{"compound": "TiPrKO4", "space_group": "P-421m", "method": "HSE06", "remark": "4f levels left out", "calculated band gap [eV]": 4.2}
{"compound": "Cu32Cd15PtO64", "space_group": "C2", "method": "r2SCAN+U", "remark": "the magnetic order is undecided", "total magnetic moment per atom [Bohr magnetons per atom]": 0.0}